monoclinic P21/c HfO2 with 3.12% cation-site Ba doping and 1.56% of O sites vacant for charge compensation, clamped to the polar phase's (001) plane at +2% biaxial strain, in its own lowest orientation, one quasi-random Hf31BaO63 cell / r2SCAN+rVV10 / effective coordination number of Ba: 5.7 / mean bond length of Ba: 2.526 Å / effective coordination number of Hf: 6.6 / mean bond length of Hf: 2.121 Å / effective coordination number of O: 3.3 / mean bond length of O: 2.124 Å
gas-phase electron-impact dissociative ionization C2F + e⁻ → C⁺ + CF + 2e⁻, parent molecule: fluoroethynyl radical / B2GP-PLYP-D3(BJ)//ωB97X-D3(BJ) (remark: not checked against measurements) / thermochemical threshold energy at 0 K: 16.45 eV
4H-SiC in P63mc, No. 186, oxygen–titanium complex (O_i–Ti_Si), 4H polytype, charge 0, Cs symmetry, local vibrational mode: the highest of 2, an asymmetric C-O-Si stretch / DFT (r2SCAN) (remark: the structure may be metastable in r2SCAN) / harmonic wavenumber: 1231 cm-1 / harmonic wavenumber (¹⁸O in place of ¹⁶O at the defect's O): 1194 cm-1 / harmonic wavenumber (¹³C in place of ¹²C at a C 1.40 Å from the defect's O): 1214 cm-1
SiH3I/NiSi(010) (Ni/Si-terminated, axis convention b < a < c) / rev-vdW-DF2 (remark: this method missed its lab check; some starts fell apart, so it may be short-lived) / adsorption energy (negative if bound): -1.17 eV / formation energy (against SiH4(g), HI(g) and H2(g)): -1.82 eV
SiMe3Cl adsorbed on β-Si3N4(0001) with 6.0 NH2 and 6.0 NH per nm², coverage 0.67 per nm², intact / rev-vdW-DF2//r2SCAN+rVV10 (remark: not checked against measurements) / adsorption energy (negative if bound): -0.40 eV
bare Ru(0001), reaction [C3H8N]* + HfCp(NMe2)3 → NMe2* + [C3H8N]Hf(C5H5)(NMe2)2* (HfCp(NMe2)3 = (cyclopentadienyl)tris(dimethylamido)hafnium) at a full inhibitor layer of trimethylamine (bound by NMe3 → C3H8N* + ½ H2; 3.2 per nm²), 1.57 nm² cell, gas at 10 Pa / transition-state theory on r2SCAN+rVV10 (remark: not checked against measurements; an unconfirmed saddle; with estimated vibrations) / log10 of the prefactor of the reaction from the adsorbed state in s⁻¹ (250 °C): 8.4 / log10 of the rate constant of the reaction from the adsorbed state in s⁻¹ (250 °C): -13.6
clean Ag(111), ordered monolayer of the carboxylic acid C5H10O2 (R-COOH → RCOO* + ½ H2, R = butyl) / r2SCAN+rVV10 on rev-vdW-DF2 geometries (remark: this kind of calculation missed its lab check) / packing density with the lowest energy per molecule (out of 3.97, 4.63 and 5.56): 5.56 molecules/nm²
P on Se's site beside a vacancy of Se across the layer in free-standing monolayer 2H-WSe2 / rev-vdW-DF2 (remark: not checked against measurements) / formation energy when neutral (from black P and solid Se): 3.97 eV
a free-standing (100) film of 8 cation layers cut from cubic (Fm-3m) ZrO2, bare, held to its symmetry / r2SCAN on r2SCAN+rVV10 geometries (remark: not checked against measurements) / energy of the crystal that it was cut from relative to the bulk monoclinic (P21/c) phase: 167.6 meV per cation
H-terminated Si(001)-(2×1) except at the reaction site, reaction Ge2H6(g) → Ge2H5* + H* (dissociative adsorption) at the two atoms of one dimer (bare Ge and bare Ge), 2.36 nm² cell / transition-state theory on rev-vdW-DF2//r2SCAN+rVV10 (remark: r2SCAN+rVV10 missed its lab check on barriers) / log10 of the rate of crossing the barrier in s⁻¹ (from the gas at 1 Torr, per free site, 400 °C): 0.6 / log10 of the rate of crossing the barrier in s⁻¹ (from the gas at 1 Torr, per free site, 600 °C): 0.9 / log10 of the rate of crossing the barrier in s⁻¹ (from the gas at 1 Torr, per free site, 800 °C): 1.1 / log10 of the rate of crossing the barrier in s⁻¹ (from the gas at 1 Torr, per free site, 1000 °C): 1.3 / log10 of the rate constant of crossing the barrier in s⁻¹ (from the adsorbed state, 400 °C): 8.3 / log10 of the rate constant of crossing the barrier in s⁻¹ (from the adsorbed state, 600 °C): 9.2
bare α-Al2O3(0001), reaction AlCl3* + PMe3(g) → AlCl3(PMe3)* at a top Al atom (originally bonded to 3 O), 1.37 nm² cell / ωB97M-V//r2SCAN+rVV10 (remark: not checked against measurements; a state may be metastable) / reaction energy of the ligand's uptake: 1.12 eV
the reaction CH3CHI* → CH3CH* + I* on Cu(111) / optB88-vdW//rev-vdW-DF2 (remark: the same calculation in rev-vdW-DF2 missed its lab check) / activation barrier from the adsorbed reactant: 0.12 eV
CH2NH* → CH2* + NH* on Al/Co-terminated CoAl(110) / RPBE//rev-vdW-DF2 / activation barrier from the adsorbed reactant: 1.16 eV / energy of the transition state relative to the gas-phase reactant: 0.05 eV
low-density a-InGaZnO4 model with ρ = 5.53 g·cm⁻³, O atom (bonded to 1 In, 1 Ga and 1 Zn; to 1 In and 2 Ga without the defect; 2.25 Å from the defect) at an O vacancy (charge +2; the missing O was bonded to 1 Ga and 2 Zn; nearest metals Zn at 2.3 Å, Ga at 2.3 Å, Ga at 3.0 Å, Zn at 3.2 Å and Ga at 3.8 Å) / DFT (r2SCAN) (remark: not checked against measurements; a learned potential made the glass; includes a lasting rearrangement of the glass; without the cell's charged background, about 0.2 eV higher per unit of positive charge; with the core hole its sign may differ) / initial-state O 1s binding-energy shift (relative to its element's mean in the defect-free film): 0.34 eV / initial-state O 1s binding-energy shift (relative to the same atom without the defect): -0.13 eV
dissociative ionization of gaseous Mo(CO)2(PF3) to Mo(CO)(PF3)⁺ + CO + 2e⁻ by electron impact / PBE0-D3(BJ)//ωB97X-D3(BJ) (remark: not checked against measurements; a ground state's spin is unsure) / thermochemical threshold energy at 0 K: 9.75 eV
diamond cubic Si in Fd-3m, No. 227, nitrogen–tellurium complex (N_i–Te_Si), charge +1, Cs symmetry, local vibrational mode: the highest of 3 / DFT (r2SCAN) / harmonic wavenumber: 1039 cm-1 / harmonic wavenumber (64-site cell, one k-point): 1046 cm-1 / harmonic wavenumber (¹⁵N in place of ¹⁴N at the defect's N): 1011 cm-1
monoclinic HfO2 in P21/c, No. 14, substitutional chromium on the hafnium site, net spin 1 μB at charge +1 and 2 μB at charge 0 / DD-r2SCAN (remark: such values missed their lab check) / vertical emission energy if radiative (electron capture at charge +1): 4.39 eV
gaseous Ga(MeCp)Me⁻, singlet, rearranged, anion of: methyl(methylcyclopentadienyl)gallium / ωB97X-D3(BJ) / shortest Ga-C distance: 2.111 Å
TiSi2 in Fddd, No. 70, substitutional indium on the silicon site / DFT (r2SCAN) (remark: not checked against measurements) / solution energy (against bulk In and bulk Si): 1.76 eV
reaction Al(C2H5)(EtCp)* → Al(EtCp)* + C2H5* on Al/Ni-terminated NiAl(110) / RPBE//rev-vdW-DF2 (remark: this method puts whole depositions too far uphill) / reaction energy (each species adsorbed separately): -0.38 eV
F on O's site in amorphous In-Ga-Zn oxide (In:Ga:Zn = 1:3:2), charge -1, as a fluoride ion, with two electrons trapped near it, with F bonded to Ga at 1.89 Å, In at 2.20 Å, In at 2.57 Å / DFT (r2SCAN) (remark: a learned potential made the glass; the ion has left its site, so it's more like an interstitial near a neutral vacancy) / highest harmonic wavenumber of the defect's atoms, with the host held: 479 cm-1 / Bader charge of that F: -0.80 e
gaseous SiS2⁺, doublet, cation of: silicon disulfide / ωB97X-D3(BJ) / Hirshfeld charge on the Si atom: 0.61 e / least positive Hirshfeld charge on one S atom: 0.13 e / most positive Hirshfeld charge on one S atom: 0.26 e / Hirshfeld spin population on the Si atom: -0.06 / lowest Hirshfeld spin population on one S atom: 0.31 / highest Hirshfeld spin population on one S atom: 0.74
bare Mo(110), reaction [C4H9S]* + Mo(CO)6 → [C4H9S]Mo(CO)5* + CO at a full inhibitor layer of butanethiol (bound by BuSH → C4H9S* + ½ H2; 5.9 per nm²), less one molecule per cell,, 1.54 nm² cell / r2SCAN+rVV10 (remark: not checked against measurements; from a constrained structure, not a true saddle) / transition-state energy (relative to the separated reactants): 1.99 eV / activation barrier (from the adsorbed state): 2.50 eV
gas-phase dissociation SiMe2(NEtMe) → SiMe(NEtMe) + CH3 / CCSD(T)//ωB97X-D3(BJ) (remark: not checked against measurements) / bond dissociation energy at 0 K: 1.99 eV
tetragonal (P42/nmc) ZrO2 with Sr on 3.12% of the cation sites and compensating vacancies on 1.56% of the O sites, clamped to the polar phase's (111) plane at -1% biaxial strain, in its own lowest orientation, one quasi-random Zr31SrO63 cell / r2SCAN+rVV10 (remark: not checked against measurements) / mean optical permittivity: 5.04
gaseous Y(OH)⁺, doublet, cation of: hydroxoyttrium / ωB97X-D3(BJ) / Hirshfeld charge on the Y atom: 1.17 e / Hirshfeld charge on the hydroxo ligand: -0.17 e / Hirshfeld spin population on the Y atom: 0.98 / Hirshfeld spin population on the hydroxo ligand: 0.02
filled skutterudite Os4LaAs12, r2SCAN structure / r2SCAN + SOC / ballistic conductance per area (across the (001) plane): 0.203 ×10¹⁵ S/m² / ballistic conductance per area (across the (110) plane): 0.211 ×10¹⁵ S/m² / ballistic conductance per area (across the (111) plane): 0.217 ×10¹⁵ S/m²
ClF3 adsorbed on AlN(0001), with NH2 on three in four of the top Al atoms and NH3 on the rest, coverage 1.00 per nm², intact / r2SCAN+rVV10 (remark: the slab has an unscreened polarization field; at best metastable, as a reacted form is lower in r2SCAN+rVV10) / shortest bond from adsorbate Cl to surface N: 2.30 Å / shortest hydrogen bond (N-H···F, from the surface's H to the acceptor): 1.90 Å / largest change in Cl-F bond length on adsorption: 0.112 Å
the gas-phase ion-pair formation e⁻ + GeMe3(StBu) → GeMe2(StBu)⁺ + CH3⁻ + e⁻ / ωB97M-V//ωB97X-D3(BJ) (remark: not checked against measurements) / thermochemical threshold energy at 0 K: 9.24 eV
gas-phase reaction CH3CH2SH + SiH(NH2)3 → H2 + Si(NH2)3(SCH2CH3), second reactant: a molecular model of a hydride on nitride; surface modeled: silicon nitride / ωB97X-D3(BJ) / H-S distance (reacting bond in the first reactant): 1.34 Å / H-S Mayer bond order (reacting bond in the first reactant): 0.97 / Si-H distance (reacting bond in the second reactant): 1.49 Å / Si-H Mayer bond order (reacting bond in the second reactant): 0.95 / Hirshfeld charge on the Si in the second reactant: 0.42 e
beta-Ga2O3 in C2/m, interstitial O, charge 0, on the O site with 3 Ga at 1.84 to 1.94 Å, atom: O with 1 O at 1.45 Å and 1 Ga at 1.91 Å, part of the defect / HSE06 ΔSCF on r2SCAN geometries (remark: such values missed their lab check) / core-level O 1s binding-energy shift (relative to the mean over O's sites in the perfect crystal): 1.13 eV
Si dangling bond bonded to two O atoms and one Si atom near the interface between SiO2 and Si(001) in model 2, 0.9 Å into the amorphous SiO2 from interface 1, total charge 0, reaction: Si-H → bare Si + H in a nearby bond / HISS + transition-state theory with a kT/h prefactor (remark: one path at one site in one model; more than one step, with one saddle converged; the same calculation in HSE06 missed its lab check) / log10 of the zero-point-corrected forward rate per second (at 125 °C): -27.9 / log10 of the zero-point-corrected forward rate per second (at 400 °C): -11.0 / log10 of the zero-point-corrected reverse rate per second (at 125 °C): 8.0 / log10 of the zero-point-corrected reverse rate per second (at 400 °C): 10.2